Task: estimate the DFT (r2SCAN) result for substitutional Al on the Ni sublattice at the Σ7 (321)/[1̄11] STGB in CsCl-type NiAl (segregation site: Ni, 2.1 Å from the GB plane, GB area per antisite atom 0.92 nm²) (remark: not checked against measurements).
Answer: impurity segregation energy with respect to a substitutional lattice site in bulk NiAl (negative if bound) -0.63 eV